Computed values

## CdGeCl6, sheet, on the lattice of CdSiCl6
PBE results
electron affinity: 5.19 eV

## CAsH₆F, 2D form
r2SCAN results
remark: doubtful
electron affinity: 1.97 eV

## GeSe, 2D form
HSE06@PBE results
electron affinity: 3.14 eV

## PbTiO₃, 2D form
r2SCAN+rVV10 results
remark: doubtful
electron affinity: 1.88 eV